compound  space group  lab value  theory  remark  formation energy [eV per atom]
RbClF  I4/mmm  -  PET-MAD-S 1.6 (machine-learned potential)  -  -2.02
TaPt  Pmma  -  DFT (PBEsol)  -  -0.65
Pt3Se4Te2  P3m1  -  HSE06+D3(BJ)  -  -0.47
Ti3Mo2Ni  P4/mmm  -  DFT (PBEsol)  -  -0.21
Sc4InN5  I4/m  -  hybrid DFT (HSE06)  -  -1.60
KInSe2  P-3m1  -  rev-vdW-DF2  -  -0.88
CdHg2Te3  Cmc21  -  optB86b-vdW  doubtful: it includes the strain energy of another functional's geometry  -0.16
Sc3In2GaN6  P3m1  -  r²SCAN+D3(BJ)  -  -1.10
CuAu-ordered silver indium selenide  -  AgInSe2 (I-42d): formation enthalpy = -241.8 kJ/mol  PET-MAD-S 1.6 (machine-learned potential)  -  -0.52
Hf2Ru6B  Fm-3m  -  r²SCAN+SOC  -  -0.42
Zr4CN3  P2/m  -  hybrid DFT (HSE06)  -  -1.57
Sr8CoIrAu2  I4/mmm  -  DFT (PBEsol)  -  -0.15
Nd2CuO4-type La2PdO4  -  -  vdW-DF2  -  -2.91
W2IrNiCu2Al2  P-4m2  -  PET-OMat-S (machine-learned potential)  doubtful: it relaxed to a cell whose proportions differ from the given one's by over 8%  -0.02
ordered Mg1.5Zn0.5Ag  Cmmm  -  DFT (r2SCAN)  -  -0.17
Zr2PtSi2  P4/mbm  -  DFT (LDA)  doubtful: it includes the strain energy of another functional's geometry  -1.09
ordered Sc3Al0.5Ga0.5Si2  C2/m  -  hybrid DFT (HSE06)  -  -0.76
Zr3NbPd2  P4/mmm  -  AM05  doubtful: it includes the strain energy of another functional's geometry  -0.40
CsCuI2  P4/nmm  -  DFT (r2SCAN)  -  -1.05
TiCo4Ga  F-43m  -  SevenNet-0 (machine-learned potential)  -  -0.24
Au3SnBi2  I4/mmm  -  hybrid DFT (HSE06)  -  0.02
YHf2N3  P-3m1  -  DFT (LDA)  -  -2.43
TaNi2Si2  I4/mmm  -  RPA@r²SCAN  -  -0.42
TiMoS2Te2  P-6m2  -  rVV10  -  -0.73